First-principles data

Fe1 O4 V2 (101) in I41/a, No. 88, outermost layer half a plane of V, subsurface Fe | r2SCAN+U | surface energy per unit area 1.41 J/m²
Au1 Gd1 (001) in Cmcm, No. 63, outermost layer Au1 Gd1, subsurface Au1 Gd1 | r²SCAN | surface energy per unit area 1.18 J/m²
Sc5Ir4Si10 in P4/mbm, (100) surface, ending in half a plane of ScSi2 over Ir | r²SCAN | surface energy per unit area 1.78 J/m²
Pr1 Pt1 (010) in Cmcm, No. 63, outermost layer Pr, subsurface Pt | r²SCAN | surface energy per unit area 0.94 J/m²